Computed values

With DFT-r2SCAN, we obtain for AuPt₂Mg₃La₃ in P6̄2m a bare intraband plasma frequency ħω_p of 3.36 eV, a minimum unscreened plasma energy over polarizations of 2.81 eV, a lowest bulk plasmon energy of 10.65 eV, a Q_LSP (−ε′/ε″) at 633 nm of 0.44, a solar absorptance of an opaque sample of 38 % and a daylight transmission at 10 nm thickness of 31 %.